First-principles data

CrRh6Ru2 (#12) by r²SCAN+rVV10 -> formation energy 0.0 eV/atom
WFeB2 (Pnma), -1% uniaxial strain along [001] by r²SCAN -> density of states within about 0.4 eV of the Fermi energy 0.420 states/eV per atom, energy relative to the unstrained structure 0.939 meV/atom, applied uniaxial stress (σ > 0 for tension) -3.409 GPa
AuBa2IO2 (#166) by MGGAC -> calculated energy band gap 2.6 eV
Hf2MoO8Ti (#21) by GGA-PBEsol -> average volume per atom 13 Å3/atom
Br2Cl4CsMnTl (#119) by PET-OMat-S (machine-learned potential) (remark: without LO-TO splitting) -> highest-frequency Γ mode without LO–TO splitting 326 cm-1
GaHSiSr (#156), (10-10) biaxial strain, ε = -1.2% by HSE -> calculated minimum direct energy gap 1.690 eV, energy relative to the unstrained structure 2.113 meV/atom, mean in-plane normal stress in the tension-positive convention -1.479 GPa
V2Ru4ZnSi (P4/nmm), +3% biaxial strain in the (100) plane by GGA-PBEsol -> calculated energy band gap 0.0 eV
AlInS8W2 (#8) by B1WC -> calculated energy band gap 0.9 eV
SeTl2 (#164), cell parameters taken from In2Se by LDA (remark: doubtful) -> average band velocity magnitude at EF 7.458 10⁵ m/s
AgAu (#11) by MACE-MPA-0 (machine-learned potential) -> average volume per atom 18 Å3/atom
HfMoS6Zr (#162) by rev-vdW-DF2 -> formation energy -1.3 eV/atom
BHf4N3 (#221) by LDA (remark: doubtful: it includes the strain energy of another functional's geometry) -> formation energy -1.8 eV/atom